Zr2Rh3In in P-3m1 | r2SCAN meta-GGA | reflectance (450 nm): 46 % | reflectance (550 nm): 42 % | reflectance (633 nm): 40 % | reflectance (650 nm): 40 %
PuCa2NaBr8 in P2/m | r2SCAN+rVV10 shifted to the HSE06 gap | refractive index at 589 nm (at 37° from c): 1.74 | refractive index at 589 nm (at 37° from a): 1.74 | refractive index at 589 nm (along b): 1.77